According to RPBE, Sn [I41/amd] (white-tin-type structure) has a unit-cell parameter a of 6.002 Å and a c-axis lattice parameter of 3.248 Å.
According to r2SCAN on HSE06 geometries, a complex of nitrogen at the oxygen position and tantalum at the hafnium position in polar orthorhombic HfO2 [Pca21] (charge +1, spin 1/2, on the O site with 3 Hf at a mean 2.10 Å, about C1 symmetry, nucleus: N with 1 Ta at 2.00 Å and 2 Hf at 2.25 to 2.26 Å, part of the defect and with the most spin) (remark: the electron may be partly the host's own) has a quadrupolar coupling constant CQ for nitrogen-14 of 5.46 MHz and a site spin magnetisation (Voronoi-cell integration) of 0.807 electrons.
According to LAK on r2SCAN geometries, an O atom (neighbours Ga at 1.86 Å (which has 4 O), Ga at 1.90 Å (4 O), In at 2.09 Å (5 O); 2.36 Å from the defect) at an O vacancy holding one H (charge +1; as H on metal; the missing O was bonded to 1 In and 2 Ga; nearest metals Ga at 1.7 Å, In at 2.1 Å, Ga at 2.3 Å, Ga at 3.2 Å and Ga at 3.4 Å) in amorphous In-Ga-O with In:Ga = 1:5 (remark: such values missed their lab check; a learned potential made the glass) has a ¹⁷O QCC (C_Q) of 5.93 MHz and an EFG tensor asymmetry of 0.32.
At the HSE06 ΔSCF on r2SCAN+rVV10 geometries level, a surface Al atom (bonded to 3 F, and to Cl of the adsorbate; 0.4 Å above the adsorbate-free surface's top heavy atom) beside reacted HfCl4 (split into Cl3Hf (on F) and Cl (on Al)) on fluorinated α-Al2O3(1-102) with 8.2 terminal and 8.2 bridging F per nm² (at a coverage of 0.82/nm²) (remark: its lab check passed, but had no case like this; the surface is metastable, as it has a lower form; its calibration, in a metal, may not carry over; other products may be lower) shows a BE(Al 2p3/2) relative to E_vac of the surface prior to adsorption (single-line experimental calibration) of 84.90 eV.
At the harmonic transition-state theory on RPBE//rev-vdW-DF2 level, CH2CHC* → CHCHC* + H* over the clean Al-terminated D023-ZrAl3(110) surface shows a log10 of the forward rate constant in s⁻¹ at 200 °C of -2.0, a log10 of the forward rate constant in s⁻¹ at 300 °C of 0.6, a log10 of the forward rate constant in s⁻¹ at 400 °C of 2.4 and a log10 of the reverse rate coefficient in s⁻¹ per surface site at 300 °C, for unit coverages of the reacting species of 0.8.
According to hybrid DFT (HSE06), yttrium- and fluorine-doped tetragonal Hf0.5Zr0.5O2 (space group P42/nmc) with Y on 12.5% of the cation sites and F on 6.25% of the anion sites (0 GPa, Hf14Zr14Y4O60F4 quasirandom supercell, single configuration) (remark: not checked against measurements; the tetragonal cell is distorted, and is tetragonal only on average; the cell is held, and may deform if free) has a tr(ε∞)/3 of 4.32.
According to DFT (r2SCAN), an extra Rh atom in amorphous As2Se3 (charge +1, mean over cells' lowest sites) (remark: this method missed its lab check; a learned potential made the glass; the guest binds to a flaw of the glass in some cells) has a distance from Rh to its nearest neighbor of 2.40 Å.
At the hybrid DFT (HSE06) level, titanium at the magnesium position in MgO (charge 0, spin 1, about C2h symmetry, nucleus: Ti with 6 O at 2.14 to 2.19 Å, part of the defect and with the most spin) shows a site spin magnetisation (Voronoi-cell integration) of 1.679 electrons, a s contribution to the site's PAW-sphere spin magnetisation of 0.009 electrons, a site-projected net spin of p character (PAW sphere) of 0.011 electrons and an atomic d spin population ρd (PAW sphere) of 1.590 electrons.
At the r2SCAN molecular dynamics level, one impact of a neutral 15 eV He atom on pristine W(100) (perpendicular impact on a slab at 0 K, lateral offsets of 1.86 and 1.91 Å from two uppermost W atoms, depth positive below the highest host atom and negative above) (remark: one trajectory, not a mean) shows a kinetic energy (KE) of the substrate atoms at a simulation time of 16.6 fs of 0.18 eV, a kinetic energy (KE) of the substrate atoms at a simulation time of 20.2 fs of 0.42 eV, a kinetic energy (KE) of the substrate atoms at a simulation time of 23 fs of 0.72 eV, a kinetic energy (KE) of the substrate atoms at a simulation time of 51.5 fs of 2.85 eV, a kinetic energy (KE) of the substrate atoms at a simulation time of 115.7 fs of 3.91 eV and a kinetic energy (KE) of the substrate atoms at a simulation time of 178.3 fs of 2.75 eV.
According to transition-state theory on PBE0-D3(BJ) on r2SCAN+rVV10 geometries, one HCl molecule in amorphous GeSe2 (remark: not checked against measurements; a learned potential made the glass; uncertain by an order of magnitude or more; a real film may be far more permeable; in some cells the gas only turns or shifts at the saddle, or the barrier is only a lower bound for its path, or a lower path may be missing, or the top is approximate, as no saddle converged, or one of the path's saddles is unconfirmed, so the barrier may be too low) has a 5-cell median of log₁₀ permeability at 200 °C in the dilute limit, with permeability in mol·m/(m²·s·Pa) of -20.2 and a 5-cell median of log₁₀ permeability at 400 °C in the dilute limit, with permeability in mol·m/(m²·s·Pa) of -18.7.
At the r2SCAN+rVV10//rev-vdW-DF2 level, the reaction AlH3(N(CH3)3)* → AlH3* + N(CH3)3* on Al-terminated γ-TiAl(110) precovered with 3.7 N(CH3)2 per nm² (1.37 nm² cell) (remark: the same calculation in rev-vdW-DF2 missed its lab check on clean surfaces' barriers; the layer rearranges into a higher form than its reference, and a lower one may exist; an adsorbed state may be short-lived; the barrier may be far too high, as the path may not begin at the reactant's lowest pose; the barrier may be far too high, as the top wasn't joined to the reactant; no saddle, as the path falls straight to the products; the slab's lower magnetic state isn't used) shows an Ea along the proposed path (from the adsorbed reactant) of 0.66 eV.
At the r2SCAN with half a core hole level, an O atom (neighbours Ga at 1.80 Å (which has 4 O), Ga at 1.83 Å (4 O)) in amorphous Ga-Zn-O with Ga:Zn = 2:1 (quenched sample no. 6, free of defects, convolved with a 1 eV broadening function, energies calibrated on the observed peak of ZnO) (remark: such values missed their lab check; a learned potential made the glass) shows an onset energy of the oxygen K-edge NEXAFS spectrum at the 0.25 Mb level of 531.98 eV, an intensity-weighted mean energy of the O K-edge absorption (528–548 eV) of 538.75 eV, a location of the 1st of 2 maxima in the O K-edge absorption cross-section of 534.3 eV and an energy of the 2nd of 2 peaks in the O K-edge XANES of 536.8 eV.